Simulation summary

- monoclinic BaRu₂O₈ in C2/m: DFT (PBEsol) DOS within ~0.4 eV of EF 0.622 states/eV per atom, degree of spin polarisation around EF 40.08 %, VRH shear modulus G 10.11 GPa, Young's modulus (Voigt–Reuss–Hill average) 27.00 GPa, maximum site-projected spin moment 0.409 μ_B, Poisson's ratio (Voigt–Reuss–Hill average) 0.335
- trigonal MgYAu₂Zn₂ in P3̄m1, point defect Cd_Zn, 1 in every 12 substituted: HISS DOS within ~0.4 eV of EF 0.347 states/eV per atom